DFT results

With LDA (VWN), we obtain for a two-dimensional structure of BiSbO<sub>2</sub>Br<sub>2</sub> (remark: doubtful: it includes the strain energy of another functional's geometry) an energy of mixing from BiOBr and SbOBr as such sheets of -11.16 meV/atom.